Computed values

MoO₂I(ads) → MoO₂(ads) + I(ads) on the Mo(321) surface; rev-vdW-DF2; Mo-I distance in the transition state (breaking bond) 3.26 Å; magnitude of the transition state's imaginary frequency (rigid slab) 38 cm-1; net Bader charge on the adsorbate in the transition state -1.95 e; zero-point correction to the forward barrier 0.00 eV
Mo(NH₂)(HI)I* → Mo(NH₂)I* + HI* on the Mo/N-terminated β-Mo₂N(001) surface; rev-vdW-DF2; Mo-I distance in the transition state (breaking bond) 3.38 Å; magnitude of the transition state's imaginary frequency (rigid slab) 34 cm-1; net Bader charge on the adsorbate in the transition state -0.51 e; zero-point correction to the forward barrier -0.02 eV